We ran DFT (LDA) on Sr₆Se₂Te₃S [#8] (remark: doubtful) and found that its average electron effective mass is 0.36 mₑ. When Sr₂Ba₂Se₃Te [#47] is calculated with DFT-r2SCAN (remark: doubtful), the average electron effective mass is 0.40 mₑ. When ZnBeSi₂As₄ [#82] is calculated with DFT-HSE06 (remark: doubtful), the average electron effective mass is 0.39 mₑ. When Cs2KNa3I6 [Cm] is calculated with DFT-r2SCAN, the average electron effective mass is 0.34 mₑ.